GeSeSnTe (R3m) by WC (remark: doubtful) → harmonic mean of the directional hole effective masses 0.206 m_0
layered hexagonal scandium(III) nitride, -2% uniaxial strain along [0001] by PBEsol0 → calculated band-gap energy 2.06 eV; vs observed: unstrained ScN (Fm-3m): band gap = 0.9 eV